Calculated properties

At the BEEF-vdW level, the orthorhombic SnSi3CGe3 (010) surface [Amm2, orthorhombic] (20.6 Å thick) (remark: doubtful: it includes the strain energy of another functional's geometry) shows a surface energy of 0.30 J/m².
At the r2SCAN level, the tetragonal Zr-Pd-In compound ZrPd2In (110) surface [P4/mmm, tetragonal] (7.2 Å thick) shows a surface energy of 1.11 J/m².
At the PBEsol level, the (11-20) surface of Ga5N2As2Sb [R3m] (7.4 Å film) shows a surface energy of 0.04 J/m².
According to PBEsol, the (100) surface plane of orthorhombic LaBiO3 (lanthanum bismuth oxide) [Pnma, orthorhombic] (12.9 Å thick) has a surface energy of 0.70 J/m².
At the PBEsol level, the (100) surface plane of orthorhombic CsAlH2 (cesium aluminum hydride) [Cmcm, orthorhombic] (8.9 Å thick) shows a surface energy of 0.34 J/m².
At the LDA level, the rhombohedral InSbSe2 (10-10) surface [R-3m, rhombohedral] (4.8 Å thick) (remark: doubtful: it includes the strain energy of another functional's geometry) shows a surface energy of 0.40 J/m².
According to r2SCAN, the (100) surface plane of tetragonal YCoRuGe2 (yttrium cobalt ruthenium germanide) [I-4m2, tetragonal] (10.1 Å thick) (remark: doubtful: it includes the strain energy of another functional's geometry) has a surface energy of 2.01 J/m².
According to HSE06, the (100) surface of Nb8Mn [I4/mmm] (19.3 Å film) (remark: doubtful: it includes the strain energy of another functional's geometry) has a surface energy of 2.45 J/m².
According to PET-MAD-S 1.6 (machine-learned potential), the tetragonal Hf-V-Ga compound HfVGa (100) surface [P4/nmm, tetragonal] (5.5 Å thick) has a surface energy of 2.48 J/m².
Experiment gives Al (fcc, Fm-3m) a mean surface energy of 1.1 J/m². According to rSCAN, the (001) surface of Al [Fm-3m] (12.0 Å film) (remark: doubtful: it includes the strain energy of another functional's geometry) has a surface energy of 0.99 J/m².
According to LDA, the (100) surface of Ag3AsS4 [I-42m] (5.6 Å film) (remark: doubtful: it includes the strain energy of another functional's geometry) has a surface energy of 0.49 J/m².
According to r2SCAN, the tetragonal V-Al compound V4Al5 (001) surface [I4/mmm, tetragonal] (3.5 Å thick) has a surface energy of 2.02 J/m².
At the LDA level, the (100) surface plane of tetragonal Sc4Bi2O (scandium bismuth oxide) [I4/mmm, tetragonal] (8.6 Å thick) (remark: doubtful: it includes the strain energy of another functional's geometry) shows a surface energy of 1.20 J/m².
At the r2SCAN+D3(BJ)-ATM level, the tetragonal Cs2TeI4 (101) surface [I4/mmm, tetragonal] (6.4 Å thick) shows a surface energy of 0.11 J/m².
At the PBEsol level, the (11-20) surface of WC-type ZrSe [P-6m2] (10.6 Å film) shows a surface energy of 1.68 J/m².
At the HSEsol level, the (010) surface plane of monoclinic MgHgZnTe3 (magnesium mercury zinc telluride) [Cm, monoclinic] (6.7 Å thick) (remark: doubtful: it includes the strain energy of another functional's geometry) shows a surface energy of 0.31 J/m².
According to N12, the (11-20) surface of Zr2NiP2 [P63/mmc] (3.7 Å film) (remark: doubtful: it includes the strain energy of another functional's geometry) has a surface energy of 1.96 J/m².
At the LDA level, the cubic NiSeS (001) surface [P2_13, cubic] (5.7 Å thick) (remark: doubtful: it includes the strain energy of another functional's geometry) shows a surface energy of 0.69 J/m².
At the PET-OMat-S (machine-learned potential) level, the cubic La-Cr-Ga compound La2CrGa6 (110) surface [Fm-3m, cubic] (9.4 Å thick) (remark: not the ground state) shows a surface energy of 1.08 J/m².
According to PBEsol, the (100) surface plane of tetragonal SrNiSi3 (strontium nickel silicide) [I4mm, tetragonal] (12.4 Å thick) has a surface energy of 1.07 J/m².
According to SevenNet-l3i5+D3(BJ) (machine-learned potential), the (11-20) surface plane of rhombohedral RhAl3S6 (rhodium aluminum sulfide) [R-3, rhombohedral] (6.0 Å thick) has a surface energy of 0.77 J/m².
According to r2SCAN, the (110) surface plane of orthorhombic CsRbTe3 (cesium rubidium telluride) [Cmc2_1, orthorhombic] (13.7 Å thick) has a surface energy of 0.16 J/m².
According to r2SCAN, the (110) surface of CoNiCuAl [F-43m] (6.0 Å film) (remark: doubtful: it includes the strain energy of another functional's geometry) has a surface energy of 1.88 J/m².
At the SevenNet-0 (machine-learned potential) level, the (100) surface of CeRu4Sn6 [I-42m] (10.3 Å film) shows a surface energy of 1.30 J/m².
At the PBEsol level, the (110) surface plane of tetragonal IrRhGe4 (iridium rhodium germanide) [I4_1/amd, tetragonal] (6.2 Å thick) shows a surface energy of 1.15 J/m².
At the r2SCAN+SOC level, the (010) surface of Ti2TaAl3 [Cmmm] (5.9 Å film) shows a surface energy of 1.78 J/m².
According to vdW-DF2, the (100) surface plane of orthorhombic ZnO (zinc oxide) [Pbca, orthorhombic] (8.2 Å thick) (remark: doubtful: it includes the strain energy of another functional's geometry) has a surface energy of 0.73 J/m².
According to r2SCAN, the orthorhombic Sr-Mg-Pd compound SrMg5Pd2 (010) surface [Immm, orthorhombic] (4.1 Å thick) has a surface energy of 0.79 J/m².
According to OFR2, the tetragonal W-Pt-Zn compound WPt5Zn4 (110) surface [P4/mmm, tetragonal] (7.9 Å thick) (remark: doubtful: it includes the strain energy of another functional's geometry) has a surface energy of 2.05 J/m².
At the r2SCAN+D3(BJ) level, the tetragonal Ba-Mg-Pt-Au compound BaMg2PtAu (100) surface [I4mm, tetragonal] (4.4 Å thick) shows a surface energy of 1.00 J/m².
According to HSE06, the (11-20) surface plane of rhombohedral Hf2ZnC (hafnium zinc carbide) [R-3m, rhombohedral] (8.1 Å thick) (remark: doubtful: it includes the strain energy of another functional's geometry) has a surface energy of 2.44 J/m².
According to r2SCAN, the (100) surface plane of orthorhombic NaCuZrTe3 (sodium copper zirconium telluride) [Pnma, orthorhombic] (22.1 Å thick) has a surface energy of 0.20 J/m².